Compound, System, Method, Remark, "Co 2p3/2 binding energy (referenced to the Fermi level, calibrated to one measured line) [eV]"
clean CoSi2(111) surface with Si–Co–Si trilayer termination, "surface Co atom (bonded to H and 7 Si; 0.6 Å below the adsorbate-free surface's top heavy atom) beside reacted AlH3(NMe3) (split into C3H11AlN (on Co and Si) and H (on Co)), adsorbed at an areal density of 0.91/nm²", r2SCAN ΔSCF on r2SCAN+rVV10 geometries, "its lab check passed, but had no case like this; its calibration, in a metal, may not carry over; other products may be lower", 778.48
bare Co(0001), "surface Co atom (bonded to 9 Co, and to Cl of the adsorbate; 0.1 Å above the adsorbate-free surface's top heavy atom; one of 3 alike) beside reacted SiMe3Cl (split into C2H6Si (on Co), CH3 (on Co) and Cl (on Co)), coverage 1.19 per nm²", r2SCAN ΔSCF on r2SCAN+rVV10 geometries, "its lab check passed, but had no case like this; its calibration, in a metal, may not carry over; other products may be lower; about the mean of a spin-split line", 778.31